InSbSe<sub>3</sub> (#36), +1.5% uniaxial strain along [100]
functional: evGW@r2SCAN
calculated band gap: 0.61 eV
measured: unstrained InSbSe3 (α, orthorhombic): band gap = 1.1 eV

Sc<sub>3</sub>GeTe<sub>2</sub> (#71), on the lattice of Sc3SiTe2
functional: hybrid DFT (HSE06)
calculated band gap: 0.00 eV

Sr2CaLaIr (P4/mmm)
functional: hybrid DFT (HSE06)
calculated band gap: 0.00 eV

AuGe<sub>2</sub> (#15)
functional: HSE03
calculated band gap: 0.00 eV

PbHOBr (#186)
functional: hybrid DFT (HSE06)
calculated band gap: 3.91 eV

V<sub>5</sub>Pt (#2)
functional: hybrid DFT (HSE06)
calculated band gap: 0.00 eV

trigonal CsLiPbF6 (P312, No. 149)
functional: r2SCAN+rVV10
calculated band gap: 4.32 eV

W<sub>4</sub>NiGaC<sub>2</sub> (#187)
functional: r2SCAN+rVV10
calculated band gap: 0.00 eV